Relaxed structures from a DFT study of interstitial Cl at the Lomer edge dislocation in Ge (Fd-3m)

They can include metastable forms and reference structures, such as a clean host or a free molecule. Learned potentials proposed many of the starting structures, and made any amorphous part.

The defect in the dipole's cell (ClGe560, charge -1), relaxed in r2SCAN:
561
Lattice="19.962 -20.1924 -2.0262 19.9653 20.1924 1.9898 0 0 16.0607" pbc="T T T"
Ge 20.045 -18.034 -0.018
Ge 18.161 -16.555 -0.018
Ge 22.149 -16.592 -0.021
Ge 20.487 -12.273 -0.019
Ge 24.498 -12.273 -0.024
Ge 16.586 -12.211 -0.015
Ge 12.656 -12.092 -0.012
Ge 10.644 -10.766 -0.01
Ge 14.658 -10.767 -0.014
Ge 18.558 -10.792 -0.016
Ge 22.495 -10.823 -0.023
Ge 26.566 -10.85 -0.026
Ge 8.647 -6.774 -0.009
Ge 12.641 -6.773 -0.012
Ge 16.517 -6.609 -0.015
Ge 20.391 -6.491 -0.02
Ge 24.42 -6.459 -0.029
Ge 28.543 -6.318 -0.033
Ge 32.674 -6.318 -0.036
Ge 10.643 -5.475 -0.01
Ge 6.784 -5.265 -0.008
Ge 14.505 -5.266 -0.012
Ge 18.351 -5.057 -0.017
Ge 22.33 -5.034 -0.02
Ge 26.381 -4.96 -0.019
Ge 34.835 -4.96 -0.027
Ge 30.608 -4.817 -0.039
Ge 9.399 -1.31 -0.01
Ge 11.891 -1.311 -0.011
Ge 5.637 -0.821 -0.005
Ge 15.651 -0.82 -0.016
Ge 1.607 -0.744 -0.003
Ge 19.683 -0.744 -0.018
Ge 23.724 -0.687 -0.02
Ge 37.495 -0.686 -0.035
Ge 27.832 -0.553 -0.014
Ge 33.388 -0.551 -0.022
Ge 19.684 -19.444 1.989
Ge 22.332 -15.158 1.987
Ge 18.352 -15.134 1.989
Ge 20.39 -13.701 1.987
Ge 24.422 -13.74 1.984
Ge 16.517 -13.581 1.993
Ge 10.644 -9.429 1.997
Ge 14.661 -9.426 1.993
Ge 18.559 -9.398 1.991
Ge 22.497 -9.37 1.985
Ge 26.567 -9.346 1.982
Ge 30.608 -9.334 1.979
Ge 8.631 -8.105 1.999
Ge 12.656 -8.104 1.995
Ge 16.585 -7.98 1.993
Ge 20.486 -7.919 1.989
Ge 24.496 -7.921 1.984
Ge 28.577 -7.83 1.98
Ge 10.644 -4.174 1.997
Ge 6.873 -3.904 1.999
Ge 14.417 -3.904 1.995
Ge 18.162 -3.64 1.99
Ge 22.133 -3.597 1.986
Ge 26.221 -3.493 1.983
Ge 34.998 -3.494 1.975
Ge 30.611 -3.321 1.979
Ge 8.874 -2.598 1.998
Ge 12.415 -2.6 1.997
Ge 5.198 -2.219 2.003
Ge 16.091 -2.218 1.992
Ge 20.034 -2.154 1.99
Ge 24.041 -2.112 1.986
Ge 37.176 -2.112 1.972
Ge 28.226 -2.025 1.983
Ge 32.992 -2.024 1.975
Cl 30.611 -0.429 1.979
Ge 8.274 1.972 2.001
Ge 13.016 1.971 1.994
Ge 4.105 2.113 2.005
Ge 17.186 2.114 1.99
Ge 21.209 2.158 1.987
Ge 25.164 2.215 1.985
Ge 36.054 2.216 1.974
Ge 28.836 2.596 1.98
Ge 32.382 2.595 1.979
Ge 10.644 3.239 1.998
Ge 6.302 3.496 2.001
Ge 14.987 3.495 1.994
Ge 19.103 3.601 1.991
Ge 23.091 3.637 1.987
Ge 26.84 3.906 1.982
Ge 34.377 3.906 1.978
Ge 30.609 4.171 1.979
Ge 8.62 7.827 1.999
Ge 12.672 7.827 1.996
Ge 16.756 7.919 1.993
Ge 20.768 7.92 1.988
Ge 24.667 7.982 1.984
Ge 28.599 8.099 1.981
Ge 10.645 9.336 1.998
Ge 14.687 9.342 1.994
Ge 18.757 9.369 1.991
Ge 22.695 9.401 1.985
Ge 26.594 9.424 1.983
Ge 24.738 13.584 1.983
Ge 16.836 13.733 1.988
Ge 20.862 13.701 1.988
Ge 22.902 15.135 1.987
Ge 18.923 15.16 1.99
Ge 20.046 -18.035 3.997
Ge 22.151 -16.592 3.994
Ge 18.169 -16.548 3.999
Ge 20.487 -12.273 3.996
Ge 24.498 -12.273 3.992
Ge 16.587 -12.21 4.001
Ge 12.658 -12.087 4.002
Ge 10.644 -10.764 4.005
Ge 14.661 -10.764 4.001
Ge 18.558 -10.792 3.999
Ge 22.496 -10.823 3.993
Ge 26.566 -10.85 3.99
Ge 8.647 -6.773 4.006
Ge 12.641 -6.772 4.003
Ge 16.517 -6.608 4.001
Ge 20.392 -6.49 3.995
Ge 24.42 -6.459 3.996
Ge 28.544 -6.318 3.995
Ge 32.675 -6.318 3.992
Ge 10.643 -5.475 4.005
Ge 6.784 -5.265 4.007
Ge 14.505 -5.265 4.002
Ge 18.351 -5.057 3.997
Ge 22.33 -5.033 3.994
Ge 26.382 -4.96 3.985
Ge 34.835 -4.96 3.978
Ge 30.608 -4.817 3.997
Ge 9.399 -1.311 4.005
Ge 11.891 -1.311 4.005
Ge 5.638 -0.821 4.011
Ge 15.651 -0.82 4
Ge 1.607 -0.744 4.013
Ge 19.683 -0.745 3.998
Ge 23.724 -0.688 3.993
Ge 37.496 -0.686 3.978
Ge 27.831 -0.552 3.981
Ge 33.388 -0.552 3.973
Ge 7.865 0.555 4.009
Ge 13.423 0.556 4.002
Ge 3.762 0.695 4.013
Ge 17.527 0.696 3.998
Ge 21.568 0.749 3.995
Ge 25.608 0.821 4
Ge 35.611 0.822 3.988
Ge 29.359 1.332 4.015
Ge 31.859 1.332 4.015
Ge 10.645 4.776 4.005
Ge 6.435 4.958 4.009
Ge 14.856 4.958 4.002
Ge 18.921 5.035 3.997
Ge 22.901 5.057 3.993
Ge 26.745 5.268 3.99
Ge 34.473 5.267 3.985
Ge 30.61 5.468 3.991
Ge 8.593 6.308 4.007
Ge 12.697 6.308 4.004
Ge 16.83 6.452 4.001
Ge 20.863 6.492 3.996
Ge 24.735 6.612 3.991
Ge 28.614 6.77 3.99
Ge 32.604 6.771 3.986
Ge 14.688 10.846 4.002
Ge 18.757 10.821 3.999
Ge 22.695 10.796 3.992
Ge 26.593 10.765 3.99
Ge 24.669 12.213 3.991
Ge 16.757 12.271 4
Ge 20.766 12.274 3.995
Ge 12.676 12.363 4.004
Ge 19.123 16.595 3.998
Ge 23.093 16.553 3.994
Ge 21.22 18.038 3.995
Ge 19.68 -19.444 6.004
Ge 22.333 -15.158 6.002
Ge 18.355 -15.131 6.006
Ge 20.393 -13.698 6.004
Ge 24.422 -13.74 5.999
Ge 16.524 -13.572 6.014
Ge 10.644 -9.426 6.011
Ge 14.661 -9.423 6.008
Ge 18.56 -9.395 6.005
Ge 22.496 -9.372 6.003
Ge 26.565 -9.35 6.001
Ge 30.608 -9.334 5.994
Ge 8.631 -8.103 6.014
Ge 12.656 -8.102 6.01
Ge 16.586 -7.979 6.008
Ge 20.487 -7.917 6.003
Ge 24.495 -7.925 6.002
Ge 28.574 -7.833 5.999
Ge 10.644 -4.174 6.012
Ge 6.87 -3.904 6.014
Ge 14.42 -3.904 6.011
Ge 18.171 -3.64 6.005
Ge 22.155 -3.598 6.001
Ge 26.268 -3.496 5.995
Ge 34.95 -3.495 5.988
Ge 30.61 -3.243 5.984
Ge 8.872 -2.599 6.013
Ge 12.417 -2.601 6.012
Ge 5.192 -2.219 6.018
Ge 16.097 -2.218 6.007
Ge 20.048 -2.154 6.004
Ge 24.069 -2.11 5.999
Ge 37.147 -2.109 5.984
Ge 28.232 -1.963 5.99
Ge 32.984 -1.963 5.983
Ge 8.275 1.971 6.016
Ge 13.015 1.971 6.01
Ge 4.105 2.113 6.02
Ge 17.186 2.113 6.006
Ge 21.207 2.157 6.002
Ge 25.156 2.226 5.999
Ge 36.063 2.227 5.988
Ge 28.814 2.616 6.011
Ge 32.404 2.615 6.011
Ge 10.644 3.24 6.013
Ge 6.302 3.496 6.016
Ge 14.986 3.495 6.01
Ge 19.101 3.601 6.006
Ge 23.083 3.644 6.004
Ge 26.822 3.925 6.01
Ge 34.395 3.924 6.006
Ge 30.608 4.17 6.003
Ge 8.62 7.828 6.014
Ge 12.672 7.827 6.012
Ge 16.755 7.919 6.009
Ge 20.768 7.92 6.003
Ge 24.666 7.983 5.999
Ge 28.597 8.104 5.996
Ge 10.645 9.336 6.013
Ge 14.687 9.343 6.011
Ge 18.757 9.369 6.007
Ge 22.695 9.402 6
Ge 26.592 9.427 5.998
Ge 24.738 13.584 5.998
Ge 16.836 13.733 6.013
Ge 20.862 13.702 6.004
Ge 22.902 15.135 6.001
Ge 18.923 15.16 6.004
Ge 20.044 -18.036 8.012
Ge 22.149 -16.593 8.009
Ge 18.166 -16.55 8.012
Ge 20.488 -12.272 8.012
Ge 24.498 -12.274 8.008
Ge 16.593 -12.199 8.016
Ge 12.658 -12.082 8.018
Ge 26.565 -10.852 8.007
Ge 10.644 -10.76 8.02
Ge 14.662 -10.761 8.017
Ge 18.564 -10.785 8.014
Ge 22.496 -10.823 8.01
Ge 8.647 -6.773 8.022
Ge 12.642 -6.772 8.018
Ge 16.519 -6.608 8.016
Ge 20.395 -6.491 8.011
Ge 24.426 -6.454 8.007
Ge 28.558 -6.307 8.002
Ge 32.66 -6.307 8
Ge 10.643 -5.475 8.02
Ge 6.783 -5.265 8.022
Ge 14.506 -5.265 8.018
Ge 18.354 -5.057 8.013
Ge 22.335 -5.033 8.01
Ge 26.397 -4.956 8.004
Ge 34.819 -4.956 7.996
Ge 30.608 -4.772 7.996
Ge 9.399 -1.311 8.021
Ge 11.891 -1.311 8.02
Ge 5.635 -0.822 8.026
Ge 15.654 -0.821 8.015
Ge 1.602 -0.746 8.028
Ge 19.688 -0.746 8.013
Ge 23.731 -0.692 8.008
Ge 37.487 -0.691 7.993
Ge 27.837 -0.553 8.004
Ge 33.381 -0.553 7.996
Ge 7.864 0.555 8.024
Ge 13.424 0.555 8.017
Ge 3.759 0.694 8.027
Ge 17.53 0.695 8.013
Ge 21.572 0.748 8.009
Ge 25.606 0.826 8.006
Ge 35.612 0.827 7.994
Ge 29.362 1.323 8.004
Ge 31.856 1.322 8.004
Ge 10.645 4.776 8.021
Ge 6.435 4.958 8.024
Ge 14.856 4.958 8.017
Ge 18.921 5.035 8.013
Ge 22.899 5.061 8.011
Ge 26.738 5.281 8.013
Ge 34.48 5.281 8.009
Ge 30.61 5.483 8.001
Ge 8.593 6.308 8.022
Ge 12.697 6.308 8.019
Ge 16.829 6.452 8.016
Ge 20.861 6.494 8.012
Ge 24.728 6.62 8.011
Ge 28.611 6.778 8.006
Ge 32.607 6.78 8.002
Ge 14.69 10.842 8.022
Ge 18.759 10.819 8.016
Ge 22.694 10.798 8.007
Ge 26.592 10.768 8.005
Ge 24.668 12.214 8.006
Ge 16.759 12.267 8.018
Ge 20.765 12.275 8.01
Ge 12.68 12.359 8.022
Ge 19.1 16.595 8.012
Ge 23.083 16.553 8.01
Ge 21.206 18.038 8.009
Ge 19.68 -19.444 10.02
Ge 22.332 -15.159 10.017
Ge 18.354 -15.132 10.019
Ge 20.391 -13.7 10.018
Ge 24.421 -13.742 10.014
Ge 16.524 -13.573 10.018
Ge 10.644 -9.426 10.029
Ge 14.662 -9.423 10.025
Ge 18.561 -9.395 10.024
Ge 22.498 -9.37 10.016
Ge 26.569 -9.344 10.012
Ge 30.608 -9.334 10.01
Ge 8.631 -8.103 10.03
Ge 12.656 -8.102 10.026
Ge 16.586 -7.978 10.024
Ge 20.489 -7.917 10.02
Ge 24.499 -7.92 10.015
Ge 28.581 -7.825 10.011
Ge 10.644 -4.174 10.028
Ge 6.87 -3.904 10.03
Ge 14.421 -3.904 10.026
Ge 18.173 -3.64 10.02
Ge 22.157 -3.598 10.017
Ge 26.272 -3.494 10.013
Ge 34.947 -3.494 10.006
Ge 30.61 -3.242 10.01
Ge 8.872 -2.599 10.028
Ge 12.417 -2.6 10.027
Ge 5.191 -2.22 10.033
Ge 16.098 -2.219 10.022
Ge 20.05 -2.154 10.02
Ge 24.072 -2.109 10.017
Ge 37.144 -2.108 10.002
Ge 28.24 -1.965 10.013
Ge 32.977 -1.965 10.006
Ge 8.274 1.971 10.031
Ge 13.016 1.971 10.024
Ge 4.104 2.112 10.035
Ge 17.187 2.113 10.021
Ge 21.21 2.156 10.017
Ge 25.16 2.22 10.016
Ge 36.058 2.221 10.004
Ge 28.839 2.606 10.01
Ge 32.379 2.604 10.009
Ge 10.644 3.239 10.028
Ge 6.302 3.495 10.031
Ge 14.987 3.495 10.025
Ge 19.103 3.6 10.021
Ge 23.086 3.642 10.017
Ge 26.834 3.909 10.012
Ge 34.383 3.909 10.008
Ge 30.609 4.184 10.01
Ge 8.62 7.827 10.03
Ge 12.672 7.827 10.027
Ge 16.756 7.918 10.025
Ge 20.766 7.921 10.02
Ge 24.66 7.993 10.014
Ge 28.596 8.11 10.012
Ge 10.645 9.336 10.028
Ge 14.687 9.341 10.028
Ge 18.756 9.368 10.023
Ge 22.689 9.408 10.016
Ge 26.591 9.43 10.014
Ge 24.736 13.585 10.014
Ge 16.829 13.739 10.024
Ge 20.859 13.702 10.019
Ge 22.899 15.135 10.017
Ge 18.919 15.16 10.02
Ge 20.046 -18.035 12.027
Ge 22.15 -16.592 12.024
Ge 18.169 -16.548 12.026
Ge 20.486 -12.274 12.026
Ge 24.497 -12.275 12.02
Ge 16.587 -12.21 12.031
Ge 12.657 -12.088 12.034
Ge 26.565 -10.852 12.018
Ge 10.644 -10.764 12.035
Ge 14.66 -10.765 12.032
Ge 18.558 -10.792 12.029
Ge 22.494 -10.825 12.022
Ge 8.647 -6.773 12.038
Ge 12.642 -6.772 12.034
Ge 16.518 -6.608 12.032
Ge 20.395 -6.49 12.027
Ge 24.427 -6.453 12.022
Ge 28.558 -6.307 12.02
Ge 32.66 -6.307 12.017
Ge 10.643 -5.475 12.036
Ge 6.783 -5.265 12.038
Ge 14.506 -5.265 12.034
Ge 18.354 -5.057 12.029
Ge 22.335 -5.032 12.026
Ge 26.398 -4.956 12.023
Ge 34.819 -4.956 12.015
Ge 30.608 -4.772 12.023
Ge 9.399 -1.311 12.036
Ge 11.891 -1.311 12.035
Ge 5.635 -0.822 12.041
Ge 15.654 -0.821 12.03
Ge 1.602 -0.746 12.043
Ge 19.688 -0.746 12.028
Ge 23.731 -0.692 12.026
Ge 37.488 -0.691 12.011
Ge 27.838 -0.553 12.023
Ge 33.382 -0.553 12.016
Ge 7.864 0.555 12.039
Ge 13.424 0.555 12.032
Ge 3.759 0.694 12.043
Ge 17.53 0.695 12.028
Ge 21.573 0.748 12.026
Ge 25.607 0.826 12.026
Ge 35.612 0.827 12.014
Ge 29.362 1.323 12.016
Ge 31.856 1.323 12.015
Ge 10.645 4.775 12.036
Ge 6.435 4.957 12.039
Ge 14.856 4.957 12.032
Ge 18.922 5.034 12.028
Ge 22.899 5.06 12.024
Ge 26.738 5.281 12.011
Ge 34.48 5.281 12.006
Ge 30.61 5.483 12.019
Ge 8.593 6.307 12.037
Ge 12.696 6.307 12.034
Ge 16.83 6.45 12.031
Ge 20.862 6.493 12.026
Ge 24.728 6.62 12.016
Ge 28.611 6.778 12.018
Ge 32.607 6.779 12.013
Ge 14.685 10.848 12.033
Ge 18.756 10.822 12.03
Ge 22.693 10.799 12.025
Ge 26.592 10.768 12.022
Ge 24.667 12.214 12.022
Ge 16.755 12.272 12.031
Ge 20.764 12.276 12.027
Ge 12.672 12.367 12.034
Ge 19.098 16.595 12.028
Ge 23.082 16.553 12.025
Ge 21.204 18.038 12.025
Ge 19.684 -19.444 14.035
Ge 22.332 -15.158 14.032
Ge 18.352 -15.135 14.037
Ge 20.39 -13.701 14.034
Ge 24.422 -13.74 14.029
Ge 16.517 -13.581 14.039
Ge 10.644 -9.429 14.043
Ge 14.661 -9.426 14.04
Ge 18.558 -9.398 14.037
Ge 22.495 -9.373 14.029
Ge 26.565 -9.35 14.024
Ge 30.608 -9.334 14.025
Ge 8.631 -8.105 14.045
Ge 12.656 -8.104 14.041
Ge 16.584 -7.98 14.039
Ge 20.486 -7.919 14.034
Ge 24.494 -7.925 14.026
Ge 28.574 -7.833 14.023
Ge 10.644 -4.173 14.043
Ge 6.87 -3.903 14.045
Ge 14.42 -3.903 14.041
Ge 18.171 -3.639 14.036
Ge 22.155 -3.598 14.033
Ge 26.269 -3.495 14.032
Ge 34.95 -3.496 14.025
Ge 30.61 -3.243 14.035
Ge 8.872 -2.598 14.043
Ge 12.417 -2.6 14.043
Ge 5.192 -2.219 14.049
Ge 16.097 -2.218 14.038
Ge 20.048 -2.154 14.036
Ge 24.07 -2.109 14.035
Ge 37.147 -2.108 14.02
Ge 28.233 -1.963 14.036
Ge 32.985 -1.963 14.029
Ge 8.274 1.971 14.046
Ge 13.015 1.971 14.04
Ge 17.186 2.113 14.036
Ge 21.207 2.157 14.033
Ge 25.156 2.226 14.032
Ge 36.062 2.227 14.02
Ge 28.814 2.616 14.01
Ge 32.404 2.615 14.008
Ge 10.644 3.239 14.043
Ge 6.302 3.495 14.046
Ge 14.986 3.495 14.04
Ge 19.102 3.601 14.036
Ge 23.083 3.644 14.032
Ge 26.822 3.924 14.014
Ge 34.395 3.925 14.01
Ge 30.609 4.17 14.017
Ge 8.62 7.827 14.044
Ge 12.672 7.827 14.041
Ge 16.756 7.917 14.037
Ge 20.769 7.919 14.033
Ge 24.666 7.983 14.029
Ge 28.597 8.104 14.028
Ge 10.645 9.336 14.043
Ge 14.688 9.34 14.038
Ge 18.758 9.367 14.035
Ge 22.695 9.401 14.031
Ge 26.593 9.426 14.029
Ge 24.736 13.585 14.03
Ge 16.829 13.739 14.038
Ge 20.859 13.703 14.035
Ge 22.899 15.135 14.033
Ge 18.918 15.161 14.036
Ge 4.105 2.113 14.05
Ge 13.423 0.556 16.047
Ge 17.527 0.696 16.043
Ge 21.568 0.749 16.041
Ge 25.608 0.821 16.031
Ge 35.611 0.822 16.019
Ge 29.359 1.332 16.005
Ge 31.859 1.332 16.004
Ge 14.856 4.958 16.047
Ge 18.922 5.035 16.043
Ge 22.902 5.057 16.041
Ge 26.745 5.267 16.035
Ge 34.473 5.267 16.03
Ge 30.61 5.468 16.028
Ge 12.697 6.308 16.049
Ge 16.83 6.452 16.046
Ge 20.863 6.492 16.042
Ge 24.736 6.612 16.037
Ge 28.614 6.77 16.033
Ge 32.604 6.771 16.029
Ge 14.69 10.842 16.044
Ge 18.759 10.819 16.042
Ge 22.695 10.796 16.038
Ge 26.593 10.765 16.037
Ge 24.669 12.213 16.037
Ge 16.759 12.267 16.043
Ge 20.767 12.273 16.041
Ge 12.68 12.359 16.046
Ge 19.1 16.595 16.044
Ge 23.083 16.553 16.04
Ge 21.206 18.039 16.041
Ge 7.865 0.555 16.054
Ge 3.762 0.695 16.058
Ge 10.645 4.776 16.051
Ge 6.435 4.958 16.054
Ge 8.593 6.308 16.052
